## tetragonal NbFeRuAl(113) surface (P4/nmm, no. 129), spin polarisation off
r2SCAN results
work function φ: 4.20 eV

## tetragonal Ti5NbTe2(112) surface (P-4m2, no. 115)
r2SCAN+rVV10 results
work function φ: 3.56 eV

## monoclinic Sc3Al8Ge(100) surface (C2/m, no. 12)
r2SCAN results
work function φ: 3.93 eV

## tetragonal WRe(211) surface (P4/nmm, no. 129)
r2SCAN results
work function φ: 4.37 eV

## C40 TaSi2(10-10) surface (P6422, no. 181)
r2SCAN results
work function φ: 4.02 eV
expt.: TaSi2 (P6222): work function = 4.71 eV (298 K)

## cubic NiGe2(331) surface (Fm-3m, no. 225), spin polarisation off
r2SCAN results
work function φ: 4.65 eV

## Rb2Zn2As2Br (I4/mmm), (103) surface
r2SCAN results
work function φ: 2.25 eV

## tetragonal Cu2In9N8(100) surface (I-4m2, no. 119)
r2SCAN results
work function φ: 4.47 eV